{"formula": "InAuPtSr", "sg": "R3m, rhombohedral", "xc": "DFT-PBEsol", "density of electronic states g(E) within roughly 0.2 eV on either side of the Fermi level [states/eV per atom]": 0.430, "mean carrier speed at the Fermi energy [10⁵ m/s]": 7.428, "polycrystalline shear modulus in the Voigt-Reuss-Hill approximation [GPa]": 26.83, "E_Hill [GPa]": 70.20, "elastic stiffness c11 [GPa]": 138.5, "elastic stiffness c12 [GPa]": 77.47}
{"formula": "SrCO3", "sg": "R3m, rhombohedral", "xc": "MS0", "enthalpy of formation [eV atom⁻¹]": -2.38, "measured": "SrCO3 (Pnma): formation enthalpy -1220.1 kJ/mol (298 K)"}
{"formula": "Hf4AlC2As", "sg": "P-6m2", "xc": "DFT-PBEsol", "mean atomic volume [Å^3/atom]": 15.9}
{"formula": "Ra4AsP3H4", "sg": "R3m", "xc": "DFT-r2SCAN", "remark": "doubtful", "ε(0)": 13.9}
{"formula": "AlRhIrTi", "sg": "I-4m2, tetragonal", "xc": "DFT-PBEsol", "enthalpy of formation [eV atom⁻¹]": -1.00}
{"formula": "YLaK2O4", "sg": "P2/m, monoclinic", "xc": "r²SCAN+D3(BJ)", "mean atomic volume [Å^3/atom]": 17.1}
{"formula": "Ba2AuBi", "sg": "Fm-3m", "xc": "DFT-HSE06", "theoretical smallest direct gap [eV]": 1.180}
{"formula": "LaAgGa2Al", "sg": "Imm2", "xc": "SCAN", "remark": "doubtful: it includes the strain energy of another functional's geometry", "enthalpy of formation [eV atom⁻¹]": -0.60}
{"formula": "Cd4MgSe5", "sg": "I-4, tetragonal", "xc": "PET-OMAD-S+D3(BJ) (machine-learned potential)", "lowest Γ-point phonon frequency excluding acoustic modes (imaginary reported as negative) [1/cm]": 41.53, "mean κ_lat (T = 300 K) [W m-1 K-1]": 3.235, "phonon thermal conductivity perpendicular to the c-axis at room temperature [W m-1 K-1]": 3.300, "c-axis κ_lat at room temperature [W m-1 K-1]": 3.105, "orientation-averaged phonon thermal conductivity at room temperature for isotopically pure material [W m-1 K-1]": 3.277}
{"formula": "CuRuHf2", "sg": "Fm-3m, cubic", "case": "under uniaxial strain of +1.6% in the [110] direction, other dimensions fixed", "xc": "DFT-PBEsol", "lowest Γ-point phonon frequency excluding acoustic modes (imaginary reported as negative) [1/cm]": 105.3}
{"formula": "In3AlGaBAs6", "sg": "Cm, monoclinic", "xc": "DFT-HSE06", "mean atomic volume [Å^3/atom]": 23.7}
{"formula": "Zn4Mg2Se5Te", "sg": "P3m1, trigonal", "xc": "DFT-r2SCAN", "electron effective mass [m_0]": 0.16}
{"formula": "PbRh5CoMo", "sg": "Pmmm, orthorhombic", "xc": "WC+SOC", "density of electronic states g(E) within roughly 0.2 eV on either side of the Fermi level [states/eV per atom]": 0.818}
{"formula": "AgLaSeTe", "sg": "R-3m, rhombohedral", "xc": "SevenNet-l3i5 (machine-learned potential)", "enthalpy of formation [eV atom⁻¹]": -1.22}
{"formula": "PtSO4", "sg": "I-4, tetragonal", "xc": "DFT-r2SCAN", "mean atomic volume [Å^3/atom]": 12.2}
{"formula": "CdBe4Te5", "sg": "I-4m2, tetragonal", "case": "uniaxial strain ∥ [001]: -0.8%", "xc": "PET-OMat-S (machine-learned potential)", "lowest Γ-point phonon frequency excluding acoustic modes (imaginary reported as negative) [1/cm]": 42.10}